Computed values

Compound	Symmetry	Case	Method	Remark	Result
orthorhombic F3Li2Rb	Immm, #71	(100) surface, 9.6-Å-thick slab	r2SCAN+SOC	-	electron affinity 0.50 eV
(1 1 0) tetragonal CaMgLaAg surface	P4mm, tetragonal	10.6 Å thick layer	r2SCAN+SOC	-	electronic density of states near the Fermi level (within about 0.2 eV) 0.868 states/eV per atom
NbW2	Cmmm	(100) surface, 8.0 Å film	r2SCAN+rVV10	doubtful: it includes the strain energy of another functional's geometry	surface energy γ 4.12 J/m2
(0 0 1) orthorhombic La$_3$PSe$_2$ surface	Immm, orthorhombic	6.4 Å thick layer	r2SCAN+SOC	-	electronic density of states near the Fermi level (within about 0.2 eV) 0.365 states/eV per atom
hexagonal Zr$_3$Ti$_3$CoSeS	P$\bar{6}$, hexagonal	-	LAK	doubtful: it includes the strain energy of another functional's geometry	mixing enthalpy with respect to P$\bar{6}$2m Zr$_3$Ti$_3$CoSe$_2$ and P$\bar{6}$2m Zr$_3$Ti$_3$CoS$_2$ 1.048 meV/atom
monoclinic HgZn$_5$Se$_3$Te$_3$	Cm, monoclinic	$\mathrm{v_{Zn}}^{0}$ (site 4 of 5), 36-atom simulation cell, with respect to the elemental phases	PET-MAD-S 1.6 (machine-learned potential)	-	E$_f$ 2.56 eV
tetragonal HfZrGe$_2$As$_2$	P4mm, tetragonal	-	r2SCAN+rVV10+SOC	-	electronic density of states near the Fermi level (within about 0.4 eV) 0.304 states/eV per atom
monoclinic In$_2$Te$_4$S	C2/m, monoclinic	-	HSE06+D3	doubtful: the cell and its end members may not have kept one structure	mixing enthalpy with respect to C2/m In$_2$Te$_5$ and C2/m In$_2$S$_5$ 119.5 meV/atom
(1 0 0) monoclinic ZrTi$_3$V$_2$C$_6$ surface	C2/m, monoclinic	13.7 Å thick layer	DFT-HSE06	doubtful: it includes the strain energy of another functional's geometry	surface energy γ 3.64 J/m2
rhombohedral ScBiTe$_3$	R3m, rhombohedral	-	SOGGA	-	electron effective mass m* 0.95 m_e
blue gold (AuIn$_2$)	-	$\mathrm{Y_{In}}$, site fraction 1/16	r2SCAN+SOC	-	electronic density of states near the Fermi level (within about 0.4 eV) 0.336 states/eV per atom
trigonal Cl6InNiRb	P312, #149	neutral rubidium interstitial, 27-atom host supercell	RS-DDH	-	calculated largest E$_g$ near the Fermi energy 4.361 eV; calculated ε(lowest unoccupied) − ε(highest occupied) 0.156 eV; total spin magnetic moment of the cell 5 μ_B; largest atomic spin magnetic moment 1.492 μ_B
(1 1 0) tetragonal BaSr$_2$In$_3$ surface	P4/mmm, tetragonal	8.6 Å thick layer	optB88-vdW	-	electronic density of states near the Fermi level (within about 0.2 eV) 0.932 states/eV per atom
tetragonal Ag$_2$CuSbSe$_4$	I$\bar{4}$2m, tetragonal	$\mathrm{Mg_{Ag}}$, site fraction 1/8	DFT-PBEsol	-	substitutional energy -2.04 eV
triclinic MgGeF$_4$	P1, triclinic	2D sheet, layer number N = 1	rVV10	doubtful	electron effective mass m* 1.69 m_e
SnSi4	C2/c	Bi substituting for Si (site 2 of 4), 1 in 24	DFT-PBEsol	doubtful	substitutional energy 0.96 eV